compound & space group & system & method & remark & result \\
\hline
Si3N4 on the polar faces of Al0.25Ga0.75N & - & Si atom (bonded to 4 N at 1.66 to 1.78 Å; 2.2 Å from the defect's centre; 2.7 Å into the amorphous Si3N4 from the interface at the N face (000-1) of Al0.25Ga0.75N) at an N vacancy (charge +3; 2.3 Å into the amorphous Si3N4 from the interface at the N face (000-1) of Al0.25Ga0.75N) in a stack & r2SCAN ΔSCF on HSE06 geometries & atoms' shifts narrowly missed their lab check; one small model of the interface; includes a wider rearrangement of the stack; the frozen core made Si's shifts 12% too large in test molecules & Si 2p CLS vs. the same atom with the defect absent 0.68 eV \\
the aqueous equilibrium [Co(C4H4O6)(H2O)3] ⇌ [Co(C4H3O6)(H2O)3]⁻ + H⁺ & - & ligand, in any protonation state: L-tartrate & ωB97M-V/C-PCM//B3LYP-D4 with no outer waters and a literature proton hydration energy & the same calculation in ωB97M-V/SMD missed its lab check & acid dissociation exponent at 25 °C 12.3 \\
gaseous AsMe2(SiMe3) & - & - & PBE0-D3(BJ) & - & molecular dipole moment 1.23 D; E$_{HOMO}$ -6.17 eV; calculated HOMO-LUMO separation 5.89 eV; vibrational zero-point energy 487.1 kJ mol⁻¹; S°(298 K) 470 J/(mol K); ω of the strongest IR band (harmonic) 847 cm^-1 \\
wurtzite aluminum nitride & No. 186 & complex formed by a substitutional silicon impurity at the aluminum site and a nitrogen self-interstitial, minimum-energy configuration at every charge state & DD-r2SCAN & not checked against measurements & algebraically smallest eigenvalue of P$_{ij}$, the elastic dipole tensor, in the 0 charge state (positive if the crystal expands) 3.7 eV; median of the three elastic dipole tensor eigenvalues for the defect with charge 0 (positive when the crystal tends to expand) 4.0 eV; largest principal value of the elastic dipole tensor in charge state 0 (positive for lattice expansion) 21.1 eV \\
NiCp2 adsorbed on Si(100)-(2×1), with one OH and one H on each dimer, and every OH on the same side of the row & - & 0.85 intact molecules per nm² & r2SCAN+rVV10 & at best metastable, as a reacted form is lower in r2SCAN+rVV10 & net charge of the adsorbed species by Bader partitioning 0.02 e; VL shift upon adsorption -0.23 eV; absolute Hirshfeld spin moment of the adsorbate 1.95 Bohr magnetons \\
As in place of one Si atom 2.7 Å below the Si-terminated IrSi(011) surface & - & axes b < a < c & BEEF-vdW on rescaled rev-vdW-DF2 geometries & the same calculation in rev-vdW-DF2 missed its lab check on pure metals; reference state: a whole plane shifted sideways, so it may depend on the slab's size & energy of segregation from the corresponding site 4.5 Å deep to this site (negative if favorable) 0.22 eV \\
Cl_O in amorphous In-Ga-Zn-O (In:Ga:Zn = 3:2:1) & - & on the oxygen site formerly bound to gallium at 1.89 Å, zinc at 1.94 Å and indium at 2.18 and 2.49 Å & DFT-HSE06 & a learned potential made the glass; not checked against measurements; one site in one model & charge-state transition level (1-/1+) under the CBM -1.30 eV \\
XeF$_2$ adsorbed on 4H-SiC(0001) with monolayer H termination of the top Si atoms & - & coverage 1.02 per nm², reacted: split into Xe (unbound), HF (with H from the surface, unbound) and F (on Si), 2 Xe-F bonds opened & rev-vdW-DF2//r2SCAN+rVV10 & not checked against measurements; other products may be lower & adsorption energy of the reacted state relative to the gas-phase molecule (negative if exothermic) -5.48 eV \\
In-Ga-Zn oxide (amorphous, 1:3:2 metal atomic ratio) & - & O atom (bonded to 2 Ga and 1 Zn; 3.97 Å from the defect) at interstitial H (charge +1; as a hydroxyl; nearest metals Ga at 2.3 Å, Zn at 2.4 Å, Zn at 2.7 Å, Zn at 2.7 Å and Ga at 3.2 Å) & DFT-r2SCAN & not checked against measurements; a learned potential made the glass; without the cell's charged background, about 0.2 eV higher per unit of positive charge; with the core hole its sign may differ & O 1s XPS binding energy shift (initial-state approximation) referenced to the mean of all O sites in the defect-free film 0.47 eV; O 1s binding energy shift in the initial-state approximation, relative to the same atom without the defect 0.18 eV \\
bare Ru(0001) versus β-Si3N4(0001) with 6.0 OH and 6.0 NH per nm² & - & initial uptake of bis(ethylcyclopentadienyl)ruthenium with no inhibitor, precursor at 10 Pa & transition-state theory on rev-vdW-DF2//r2SCAN+rVV10 (no better than guessing on published processes) & this method missed its lab check on sticking probabilities; first steps on ideal surfaces, not a film's selectivity; the slab has a lower form; this approach missed its lab check on selectivity; uptake on Ru(0001) may be too high & log10(rate on Ru(0001) / rate on hydroxylated Si$_3$N$_4$) at 150 °C 22.0; log10(rate on Ru(0001) / rate on hydroxylated Si$_3$N$_4$) at 250 °C 17.6; log10(rate on Ru(0001) / rate on hydroxylated Si$_3$N$_4$) at 350 °C 14.6 \\
hydrogenated a-SiC containing 42 atom % H (Si$_{40}$C$_{44}$H$_{60}$ supercell) & - & reaction Si-H + HF → Si-F + H2 of one molecule with one Si-H bond, one 1.5 Å bond chosen for a low-energy final state, first coordination shell 1 H + 3 C around the attacked Si and 1 Si around the leaving H & rev-vdW-DF2 on r2SCAN+rVV10 geometries & barely checked against measurements; the glass is a bond-switching model; probably about 0.2 eV too low, to judge by coupled cluster on molecules & ΔE‡ (relative to the separated gas molecule and glass) 1.00 eV; transition-state energy above the molecule's lowest state beside the bond 1.38 eV \\
3-atom Nb cluster on the Ru(0001) surface & - & lowest-energy 2D structure, lying flat & r2SCAN+rVV10 & - & minimum Nb–Nb distance within the cluster 3.18 Å; shortest adsorbate–Ru(surface) distance 2.31 Å; net Bader charge of the cluster 2.25 e; cluster net spin magnetic moment from Hirshfeld analysis 0.0 Bohr magnetons; cluster/support interaction energy with the isolated cluster kept at its adsorbed geometry (positive for attraction) 16.75 eV \\
fluorine interstitial (F_i) in low-density amorphous InGaZnO$_4$, density 4.75 g/cc & - & E$_F$ = E$_{CBM}$, μ = ½E(F$_2$) & DD-PBE0 & a learned potential made the glass; not checked against measurements & formation energy standard deviation among defect sites, charge -1 0.25 eV \\
alpha-alumina & - & substitutional carbon impurity at the aluminum site, charge +2, spin 1/2, about C1 symmetry, nucleus: O with 3 Al at 1.77 to 1.86 Å, 2.73 Å from the atom with the most spin & DFT-HSE06 & - & ¹⁷O principal hyperfine coupling constant (smallest in magnitude) -0.01 MHz; oxygen-17 hyperfine interaction tensor eigenvalue with the middle absolute value -0.05 MHz; largest-magnitude principal value of the ¹⁷O hyperfine tensor -11.6 MHz; core spin-polarisation contribution to A$_{iso}$(¹⁷O) 2.89 MHz \\
an isolated pair of neutral Sb and Re atoms & - & lowest electronic state found, classical scattering by the repulsive part of the potential, by centre-of-mass energy & scalar-relativistic LDA & not checked against measurements & momentum transfer cross-section σ$_{mt}$ at a collision energy of 100 eV 5.59 Å²; momentum transfer cross-section σ$_{mt}$ at a collision energy of 300 eV 3.65 Å²; momentum transfer cross-section σ$_{mt}$ at a collision energy of 1000 eV 2.10 Å²; momentum transfer cross-section σ$_{mt}$ at a collision energy of 3000 eV 1.19 Å² \\
wurtzite AlN with Zn on 8.33% of the cation sites and Zr on 8.33% of the cation sites & - & (0001) film at +1% biaxial strain, one quasi-random Al40Zn4Zr4N48 cell & r2SCAN+rVV10 & - & mean Z*$_⊥$(Al), perpendicular to c 2.59 e; average Born effective charge of Al along the c axis 2.75 e; mean Z*$_⊥$(Zn), perpendicular to c 1.83 e; average Born effective charge of Zn along the c axis 2.00 e; mean Z*$_⊥$(Zr), perpendicular to c 3.79 e; average Born effective charge of Zr along the c axis 4.43 e \\
In-Ga-Zn oxide (amorphous, 1:1:2 metal atomic ratio) & - & Zn atom (bonded to 4 O; 3.18 Å from the defect) at an O vacancy (charge +2; the missing O was bonded to 2 In and 2 Zn; nearest metals In at 2.0 Å, Zn at 2.4 Å, In at 2.5 Å, Zn at 3.2 Å and Zn at 3.3 Å) & HSE06 on r2SCAN geometries & such values missed their lab check; a learned potential made the glass; includes a lasting rearrangement of the glass & C_Q (e²qQ/h) of ⁶⁷Zn -10.8 MHz \\
O-deficient, Al-doped monoclinic ZrO$_2$ (P21/c), 6.25% of cation sites holding Al and 1.56% of O sites empty for charge neutrality & - & +2% biaxial strain relative to the polar phase's (111) plane, lowest-energy orientation for this phase, one Zr$_{30}$Al$_2$O$_{63}$ SQS cell & HSE06 on r2SCAN+rVV10 geometries & not checked against measurements; the polar phase is strongly distorted & HOMO energy relative to the polar Pca2_1 film, anion-aligned -0.08 eV; conduction band edge relative to that of the polar Pca21 film, with levels aligned at the anions 0.15 eV \\
gaseous SiH3OO⁺ & - & triplet, cation of: silylperoxyl radical & PBE0-D3(BJ)//ωB97X-D3(BJ) & the singlet is spin-contaminated, so the true gap is probably about twice this; the ion is at best metastable & singlet–triplet electronic energy gap (E$_S$ − E$_T$) 0.41 eV \\
B1 MgO & - & (111)-oriented film, in-plane lattice constants fixed to those of TiN, space group R-3m & DD-PBE0 on r2SCAN+rVV10 geometries & not checked against measurements; functionals give different space groups & calculated band gap 7.86 eV \\
lone tantalum atom on a free-standing one-layer 1H-MoTe$_2$ membrane with one vacant Te column (two Te atoms missing) & - & - & rev-vdW-DF2 on r2SCAN+rVV10 geometries & the same calculation in r2SCAN+rVV10 missed its lab check & binding strength at the deepest site, measured from the isolated atom (positive if bound) 6.89 eV; energy of the transition state for crossing the sheet, with the free atom as zero -5.95 eV; energy of the lowest-energy site referenced to the adatom on the pristine sheet -4.67 eV; energy of the penetration transition state referenced to the adatom on the pristine sheet -3.72 eV \\
tetragonal molybdenum disilicide & No. 139 & tungsten diffusion by exchange with a vacancy, replacing molybdenum, with a molybdenum-site vacancy as its partner & DFT-r2SCAN & a structure wasn't relaxed in its final electronic state & Q$_B$(W, TS) from Bader charge analysis -0.14 e; W magnetic moment at the saddle point 0.19 Bohr magnetons; relaxation volume ΔV$_{rel}$ at the transition state 8.6 Å3; closest W-Si contact in the saddle-point configuration 2.29 Å \\
the gas-phase dissociation Mo(CO)2(PF3) → Mo(CO)2 + PF3 & - & - & r2SCAN-D4//ωB97X-D3(BJ) & not checked against measurements; a ground state's spin is unsure & bond dissociation energy at 0 K 2.53 eV \\
Mo native oxide, modeled as a-MoO$_3$ with 4.1 OH/nm² & - & reaction MoO2Cl2 → MoO2Cl* + Cl*, slab cell with a surface area of 1.46 nm² & rev-vdW-DF2//r2SCAN+rVV10 & r2SCAN+rVV10 missed its lab check on barriers; a lower path may exist; from a constrained structure, not a true saddle; one patch of a glass that a learned potential made & activation barrier from the adsorbed state 0.36 eV; E$_{TS}$ − E(separated reactants) -0.39 eV \\